Computed values

| compound | space group | system | functional | remark | result |
|---|---|---|---|---|---|
| the gas-phase reaction PhEt → cyclo[C(CH2)CHCHCHCHCH] + CH3 | - | PhEt: ethylbenzene | a collision-limit estimate on ωB97M-V//PBE0-D3(BJ) with Lindemann falloff | not checked against measurements | log10 of an upper bound on the rate constant in s⁻¹ (300 °C, in 100 Pa of N2) -11.3 |
| bare α-Al2O3(0001) | - | reaction InMe3 → InMe2* + Me* (dissociative adsorption), periodic cell with a 1.37 nm² cross section | r2SCAN+rVV10 | this method missed its lab check on barriers; no saddle was found | activation barrier (from the start of the path) 0.00 eV |
| SiHMe3 adsorbed on chlorinated monoclinic HfO2(-111), with 2.3 terminal Cl and 6.9 bridging Cl per nm² | - | not dissociated, surface concentration 0.76E14 cm-2 | r2SCAN+rVV10 | - | deformation energy of the surface 0.02 eV; deformation energy of the adsorbate 0.01 eV; interaction energy of the deformed adsorbate and surface -0.42 eV; nonlocal dispersion term of the adsorption energy -0.28 eV |
| bare (0001) face of ruthenium | - | reaction TiBr4 → TiBr3* + Br*, A = 1.01 nm², P = 10 Pa | transition-state theory on r2SCAN+rVV10 | this method missed its lab check on sticking probabilities; a higher saddle may lie on the way; other bonds change too | log10 of the reverse rate constant in s⁻¹ (250 °C) 9.8 |
| InGaZnO4 | P2/m | interstitial F next to interstitial F, Ga and Zn ordered in rows, charge -1, spin 1/2, about Cs symmetry, nucleus: O with 1 Ga at 1.97 Å and 3 In at 2.15 to 2.24 Å, 2.48 Å from the atom with the most spin, mean of 2 alike | HSE06 hybrid DFT | this charge is never the stable one | net p spin on the atom (in its PAW sphere) 0.036 electrons |
| oxygen vacancy in amorphous mixed In–Zn oxide, metal ratio In:Zn = 1:1 | - | 162-atom supercell, sample 4, EF at the CBM, referenced to ½O2 | HSE06 (relaxed in HSE06) | a learned potential made the glass; not checked against measurements | formation energy at the most stable site (charge +2) 1.34 eV; formation energy at the most stable site (charge 0) 1.96 eV |
| methylated amorphous SiO2 (a model of SiOCH), with 2.8 Si-CH3 and 1.4 OH per nm² | - | reaction O-H* + Ru(acac)3 → O-Ru(acac)2* + Hacac (Ru(acac)3 = tris(acetylacetonato)ruthenium) at a full inhibitor layer of (dimethylamino)trimethylsilane (bound by SiMe3(NMe2) + H* → SiC3H9* + C2H7N; 0.7 per nm²), 1.45 nm² cell | rev-vdW-DF2//r2SCAN+rVV10 | not checked against measurements; one patch of a glass that a learned potential made; the slab may have a lower form | reaction energy (from the separated reactants to the adsorbed products) 0.75 eV |
| HfO2 (polar orthorhombic Pca2₁) doped with Mg on 3.12% of the cation sublattice and charge-balanced by vacancies on 1.56% of O sites | - | unstressed, one Hf31MgO63 SQS, uniform polarization inversion, polar → tetragonal → reversed polar | r2SCAN+rVV10 | not checked against measurements | switching barrier 66.9 meV per formula unit; energy of the reversed state relative to the start, with the dopants left in place 9.5 meV per formula unit; spontaneous polarization (half the charge switched along c) 50.1 μC/cm² |
| gaseous SnF4(AsH3) | - | name: (arsine)tetrafluorotin | ωB97M-V without VV10//ωB97X-D3(BJ) | not checked against measurements | mean static electronic polarizability 10.1 Å³ |
| the aqueous cleavage of the Si-O bond of Si(OH)2F-OSi(OH)3 (a cluster model of SiO2) by water | - | 3 further explicit waters, in pure water, associative path | ωB97M-V/SMD//B3LYP-D4 | this method missed its lab check | electronic energy of the reactant complex relative to the separated reactants -64.4 kJ/mol; electronic energy of the first transition state relative to the separated reactants (Si-O forms) -37.6 kJ/mol; electronic energy of the first intermediate relative to the separated reactants (adduct) -42.7 kJ/mol; electronic energy of the second transition state relative to the separated reactants (H transfer) -17.0 kJ/mol; electronic energy of the second intermediate relative to the separated reactants (adduct) -24.9 kJ/mol; electronic energy of the third transition state relative to the separated reactants (H transfer) -15.5 kJ/mol |
| glassy AlF3 | - | reaction Al(NMe2)* + F* + Ga(NMe2)3(g) → Al(NMe2)2* + GaF(NMe2)2(g) at a top Al atom (originally bonded to 5 F), lateral cell area of 1.39 nm² | RPBE//r2SCAN+rVV10 | not checked against measurements; one site of one small amorphous model | reaction energy of the ligand's uptake 0.53 eV |
| dimer-reconstructed Si(100)-(2×1) surface with each dimer atom capped by one F | - | etch step F2(g) → F (on a further Si) + F (on its neighbour Ge and a further Si), with the surface's Ge-Si parted (the first reaction of F2 near the Si-Ge back bond of (*Ge)(*Si)SiF2; once the site has reacted with 1 F2; Ge in place of one of the site's Si neighbours), lateral cell area of 1.18 nm² | r2SCAN+rVV10 | - | zero-point correction to the adsorption energy before reaction 0.02 eV; zero-point correction to the reaction energy (from the separated reactants to the product) 0.05 eV |